DFT results

According to r²SCAN, USr2N3Cl (No. 187) has a formation enthalpy of -1.7 eV per atom.

According to r²SCAN+rVV10, alpha-aluminium arsenate has a formation enthalpy of -2.2 eV per atom. Experimentally, it has a formation enthalpy of -1431.1 kJ/mol, or -2.4721 eV/atom (298.15 K).